{"compound": "damiaoite (In₂Pt)", "system": "+2.25% uniaxial strain along [110], other dimensions held", "method": "DFT (r2SCAN)", "computed bandgap energy [eV]": 0.00}
{"compound": "MgCd2HgS2Se2", "space_group": "Pm", "method": "DFT (PBEsol)", "remark": "doubtful", "low-frequency dielectric constant": 11.8}
{"compound": "As₂Mg", "space_group": "I4₁22", "method": "TASK", "computed bandgap energy [eV]": 1.78}
{"compound": "AgGa₄InS₂Se₄Te₂", "space_group": "P2", "method": "hybrid DFT (HSE06)", "atomic volume [Å^3/atom]": 26.8}
{"compound": "TaMo2SiC4", "space_group": "P3m1", "method": "DFT (PBEsol)", "c33 [GPa]": 290.8, "c44 [GPa]": 101.6, "VRH Poisson's ratio": 0.356, "longitudinal wave velocity of the polycrystalline aggregate [km/s]": 6.432, "isotropic aggregate VS [km/s]": 3.039, "θD from the mean sound velocity [K]": 443.8}
{"compound": "AsGa₂InP₂", "space_group": "I4̄m2", "system": "+2.4% biaxial strain in the (001) plane", "method": "GFN1-xTB (tight binding)", "atomic volume [Å^3/atom]": 24.1}
{"compound": "Ge₂LaSiTi", "space_group": "I4̄m2", "method": "DFT (PBEsol)", "in-plane ρλ product [10⁻¹⁶ Ω m²]": 15.79, "c-axis resistivity–mean free path product [10⁻¹⁶ Ω m²]": 23.51, "VRH Poisson's ratio": 0.278, "longitudinal wave velocity of the polycrystalline aggregate [km/s]": 5.006, "isotropic aggregate VS [km/s]": 2.777, "θD from the mean sound velocity [K]": 343.3}
{"compound": "FLuSe", "space_group": "Cmcm", "method": "PET-MAD-S 1.6 (machine-learned potential)", "relative energy E_rel (reference: P4/nmm structure) [meV per atom]": -57.86}
{"compound": "AsSiTe₂Zr₂", "space_group": "P4̄m2", "system": "+1.5% biaxial strain in the (001) plane", "method": "rVV10", "lowest zone-center optical phonon frequency (negative if imaginary) [cm-1]": 63.55}
{"compound": "GeRhV", "space_group": "F4̄3m", "method": "DFT (r2SCAN)", "mass density [g cm⁻³]": 7.874, "average nearest-neighbour interatomic distance [Å]": 2.494, "unit cell dimension a [Å]": 5.759, "average distance from the Rh site to its 8 nearest neighbors [Å]": 2.494}
{"compound": "HfSe₁₂Sn₅", "space_group": "C2", "method": "DFT (r2SCAN)", "atomic volume [Å^3/atom]": 35.4}
{"compound": "ordered Cd₀.₂Zn₀.₈Se₀.₂Te₀.₈", "space_group": "R3m", "method": "DFT (PBEsol)", "bulk elastic modulus [GPa]": 50}